| formula | space group | system | theory | result |
|---|---|---|---|---|
| SrAg2O2 | P-3m1 | - | PBEsol | lowest optical phonon at the zone centre (negative if imaginary) 63.43 cm⁻¹ |
| Ni4GaGe3 | Im-3m | - | PBEsol | lowest optical phonon at the zone centre (negative if imaginary) 27.19 cm⁻¹ |
| SrV2O6 (strontium metavanadate) | C2/m | under 6 GPa | r²SCAN | lowest optical phonon at the zone centre (negative if imaginary) 106.4 cm⁻¹; mean electronic relative permittivity 4.869; long-wavelength refractive index (mean over directions) 2.207 |
| SrMn2H6 | P6/mmm | - | HSE06 | lowest optical phonon at the zone centre (negative if imaginary) 110.9 cm⁻¹ |
| Ta3Cu2Al3 | P3m1 | - | PET-OMat-S (machine-learned potential) | lowest optical phonon at the zone centre (negative if imaginary) 79.51 cm⁻¹ |
| hexagonal cadmium(II) telluride | - | - | LDA | lowest optical phonon at the zone centre (negative if imaginary) 26.59 cm⁻¹ |
| ZnAl3 | P-6m2 | - | HISS | lowest optical phonon at the zone centre (negative if imaginary) 44.73 cm⁻¹ |
| Sr3InO | Pm-3m | ε_biax = +2% in the (001) plane | HSE06 | lowest optical phonon at the zone centre (negative if imaginary) 75.91 cm⁻¹ |
| Sn3Zn3Te5Se | Cm | - | rVV10 | lowest optical phonon at the zone centre (negative if imaginary) 30.39 cm⁻¹ |
| CaLiIn5 | P4/mmm | - | PET-MAD-S 1.6 (machine-learned potential) | lowest optical phonon at the zone centre (negative if imaginary) 51.40 cm⁻¹ |
| K2ThSb2 | P-3m1 | - | HSE06 | lowest optical phonon at the zone centre (negative if imaginary) 79.15 cm⁻¹ |
| ScHfCo4 | F-43m | - | PBEsol | lowest optical phonon at the zone centre (negative if imaginary) 134.0 cm⁻¹; electron-phonon coupling constant λ 0.288; electrons' mean free path at 300 K 3.433 nm |
| TiNb2AlC3 | R3m | - | MACE-MPA-0 (machine-learned potential) | lowest optical phonon at the zone centre (negative if imaginary) 76.33 cm⁻¹ |
| K2HgSnSSe3 | Cm | - | PET-OMAD-S (machine-learned potential) | lowest optical phonon at the zone centre (negative if imaginary) 44.70 cm⁻¹ |
| Mo2SiC | Imm2 | - | PBEsol | lowest optical phonon at the zone centre (negative if imaginary) 172.4 cm⁻¹ |
| Y4Au3Cd | P4/mmm | on the lattice of Y4Au3Zn | PET-MAD-S 1.6 (machine-learned potential) | lowest optical phonon at the zone centre (negative if imaginary) 39.82 cm⁻¹ |